Calculated properties

* La₂Nb₂O₅S₂ (No. 139), V_Nb[0], 33-atom supercell, elemental reference states: PET-MAD-S 1.6 (machine-learned potential) E_f 1.33 eV
* HfTiNiSi₂ (No. 26): LDA DOS within ~0.4 eV of E_F 0.515 states/eV per atom
* HfW₃Pd₄Si₄ (No. 6): SevenNet-0 (machine-learned potential) K_0 202 GPa
* Mg3La2Zn3 (R3m): r2SCAN+SOC DOS within ~0.2 eV of E_F 0.436 states/eV per atom
* SnGe₃Si₆ (No. 44), V_Si[0] (site 6 of 6), 30-atom supercell, elemental reference states: r2SCAN (remark: doubtful: a label or description may not fit the structure that was computed) E_f 1.30 eV
* Y2ScGe2 (P4/mbm): PBEsol DOS within ~0.2 eV of E_F 0.769 states/eV per atom
* Ni₃AgCu₂Al₈ (No. 6): r2SCAN (remark: doubtful: it includes the strain energy of another functional's geometry) enthalpy of mixing ΔH_mix from the R3m end members Ag₂CuAl₄ and Ni₂CuAl₄ 18.70 meV/atom
* Ti₅Fe₄Ga(101) surface (No. 123), 8.6 Å thick layer: HSE06 (remark: doubtful: it includes the strain energy of another functional's geometry) surface energy per unit area 2.82 J/m^2